Compound	Symmetry	Case	Functional	Result
Al4NAs2Bi	I-4, #82	-	AM05	density of states within about 0.2 eV of the Fermi energy 0.121 states/eV per atom
TiTaNb2Mo4 intermetallic	R-3m, #166	lattice fixed to that of TiTaW2Mo4	HSE	density of states within about 0.2 eV of the Fermi energy 0.741 states/eV per atom
AuGeBi	P3m1, #156	-	r²SCAN	density of states within about 0.2 eV of the Fermi energy 0.447 states/eV per atom; ⟨vF⟩ 11.35 10⁵ m/s; G_VRH 7.86 GPa; Young's modulus (Voigt–Reuss–Hill average) 22.29 GPa; elastic constant C11 60.87 GPa; elastic constant C12 35.22 GPa
silver arsenide AgAs	P-3m1, #164	-	GGA-PBEsol	density of states within about 0.2 eV of the Fermi energy 0.406 states/eV per atom; ⟨vF⟩ 7.230 10⁵ m/s; intraband plasma frequency ωp (isotropic average) 5.593 eV; unscreened plasma energy in the basal plane 5.570 eV; intraband plasma frequency ωp (E ∥ c) 5.639 eV; product of resistivity and electron mean free path, averaged over directions 12.80 10⁻¹⁶ Ω m²
zirconium indium nitride Zr2InN	R3m, #160	-	HSE	density of states within about 0.2 eV of the Fermi energy 0.344 states/eV per atom; ⟨vF⟩ 5.108 10⁵ m/s
HfIr	P4/mmm	-	HSE	density of states within about 0.2 eV of the Fermi energy 0.550 states/eV per atom; ⟨vF⟩ 6.008 10⁵ m/s
hafnium nickel germanide Hf6NiGe2	P-62m, #189	-	r2SCAN+SOC	density of states within about 0.2 eV of the Fermi energy 0.803 states/eV per atom
SrPdAuAg intermetallic	I-4m2, #119	-	r2SCAN+SOC	density of states within about 0.2 eV of the Fermi energy 0.252 states/eV per atom; ⟨vF⟩ 8.537 10⁵ m/s